Calculated properties

1. CaFeTeO6 [P312], neutral Ca interstitial, 27-atom cell, from the pure elements: LAK (remark: doubtful: it includes the strain energy of another functional's geometry) energy of formation -6.0 eV
2. Ga5Al2As4Sb3 [P1], neutral Sb-on-Ga antisite (site 5 of 5), 42-atom cell, from the pure elements: PBEsol energy of formation 1.9 eV
3. Sn2Ge5 [P-1], neutral Ge-on-Sn antisite (next to 3 Ge and 1 Sn), 28-atom cell, Sn-rich: PBEsol energy of formation -0.1 eV
4. TiNb3C2N2 [I4/mmm], neutral C-on-N antisite, 32-atom cell, from the pure elements: rev-vdW-DF2 (remark: doubtful: it includes the strain energy of another functional's geometry) energy of formation 1.3 eV
5. ordered W0.5Mo0.5S1.5Te0.5 [R3m], neutral Te vacancy, 54-atom cell, from the pure elements: rVV10 energy of formation 0.9 eV
6. BiSbSTe2 [P1], neutral Sb vacancy (3-fold site), 30-atom cell, from the pure elements: LDA (remark: doubtful: it includes the strain energy of another functional's geometry) energy of formation 1.7 eV
7. Cd3SSe2 [P63mc], neutral Cd vacancy (next to 3 S and 1 Se), 48-atom cell, from the pure elements: r2SCAN+D3(BJ)-ATM energy of formation 4.3 eV
8. Ti3SiCN [P-3m1], neutral C vacancy, 48-atom cell, from the pure elements: r2SCAN energy of formation 2.5 eV
9. Sr6PtBi2 [P-62m], neutral Pt-on-Bi antisite, 27-atom cell, from the pure elements: vdW-DF-cx (remark: doubtful: it includes the strain energy of another functional's geometry) energy of formation 1.1 eV
10. VPd2Au2 [I4/mmm], neutral vanadium-on-Au antisite, 25-atom cell, from the pure elements: MACE-MPA-0 (machine-learned potential) energy of formation 0.3 eV
11. Ca2BiSbO6 [R3], neutral O vacancy (4-fold site), 40-atom cell, from the pure elements: optB86b-vdW (remark: doubtful: it includes the strain energy of another functional's geometry) energy of formation 4.1 eV
12. W3B [Cmcm], neutral H interstitial, 24-atom cell, B-rich: BLYP (remark: doubtful: it includes the strain energy of another functional's geometry) energy of formation 0.5 eV